First-principles data

| crystal | space group | system | functional | remark | principal ⁵⁹Co hyperfine value (smallest in size) [MHz] | principal ⁵⁹Co hyperfine value (middle in size) [MHz] | principal ⁵⁹Co hyperfine value (largest in size) [MHz] | core-polarization part of the isotropic ⁵⁹Co hyperfine coupling [MHz] |
|---|---|---|---|---|---|---|---|---|
| 4H-SiC | - | Co_i, 4H polytype, charge 0, spin 1/2, about Cs symmetry, nucleus: Co with 4 C at 1.94 to 2.03 Å and 6 Si at 2.20 to 2.32 Å, part of the defect and with the most spin | hybrid DFT (HSE06) | transition-metal guests' couplings missed their lab check; this charge is never the stable one; the orbital term is left out, and may be large | 120 | -125 | -371 | -211 |
| diamond cubic Si | Fd-3m | Co on Si's site, charge -1, spin 1, about Cs symmetry, nucleus: Co with 4 Si at 2.31 to 2.33 Å, part of the defect and with the most spin | hybrid DFT (HSE06) | transition-metal guests' couplings missed their lab check; the orbital term is left out, and may be large | -25.7 | -60.8 | -133 | -241 |
| ZnO | - | Co_Zn, charge +1, spin 2, about Cs symmetry, nucleus: Co with 4 O at 1.86 to 1.89 Å, part of the defect and with the most spin | hybrid DFT (HSE06) | transition-metal guests' couplings missed their lab check; the orbital term is left out, and may be large | -67.4 | -204 | -206 | -198 |